Computed values

crystal	system	method	HOMO energy [eV]	LUMO energy (may be a diffuse state) [eV]	continuum solvation energy [kJ/mol]	dipole moment (about the center of mass) [D]
aqueous [Pt(C3H4N2)(H2O)3]²⁺ ion	square planar, singlet, ligand bound by 1 ring N, protonated at ring N; ligand, in any protonation state: pyrazole	ωB97M-V/SMD//B3LYP-D4 with no outer waters	-9.772	0.220	-878.0	7.11